crystal, space group, functional, bulk modulus B0 [GPa]
Ta3Ru2Al, "P4/mmm, tetragonal", PET-OMat-S (machine-learned potential), 189
MgZnSn, "F-43m, cubic", GGA-PBEsol, 55